Calculated properties

Crystal, Space group, System, Theory, Remark, Result
SiNiGe, P63/mmc, -, PBEsol, -, density of states within about 0.2 eV of the Fermi level 0.502 states/eV per atom
Zn2AgAl, F-43m, on the lattice of Li2AgAl, AM05, -, density of states within about 0.2 eV of the Fermi level 0.380 states/eV per atom; mean Fermi velocity 11.97 10⁵ m/s
In6WTi, C2/m, -, PBE, -, density of states within about 0.2 eV of the Fermi level 0.571 states/eV per atom
TaWSe3Te, P3m1, +2% uniaxial strain along [1-100], r2SCAN, -, density of states within about 0.2 eV of the Fermi level 0.502 states/eV per atom
TaAs, P-6m2, -1.5% biaxial strain in the (0001) plane, rSCAN, -, "density of states within about 0.2 eV of the Fermi level 0.123 states/eV per atom; energy relative to the unstrained cell 6.596 meV/atom; mean in-plane stress, positive in tension -4.098 GPa"
Al3NiPt, P3m1, -, PBEsol, -, density of states within about 0.2 eV of the Fermi level 0.210 states/eV per atom
Nb4Cr2C3, P-3m1, same cell size and shape as Ta2Nb4C3, PW91, doubtful, density of states within about 0.2 eV of the Fermi level 0.726 states/eV per atom
delta-WN, P-6m2, "-1.5% biaxial strain in the (11-20) plane, other dimensions held", revPBE, -, "density of states within about 0.2 eV of the Fermi level 0.502 states/eV per atom; mean Fermi velocity 7.117 10⁵ m/s; energy relative to the unstrained cell 13.56 meV/atom; mean in-plane stress, positive in tension -14.50 GPa"
CdGa2As2, Cmmm, -, LDA, doubtful, density of states within about 0.2 eV of the Fermi level 0.389 states/eV per atom
HgAg2Si, F-43m, -, revPBE, -, density of states within about 0.2 eV of the Fermi level 0.476 states/eV per atom; mean Fermi velocity 7.513 10⁵ m/s
CaN2, I4/mmm, -, r2SCAN, -, density of states within about 0.2 eV of the Fermi level 0.436 states/eV per atom; mean Fermi velocity 5.553 10⁵ m/s
beta-AuTi3, Pm-3n, -, WC, -, density of states within about 0.2 eV of the Fermi level 0.971 states/eV per atom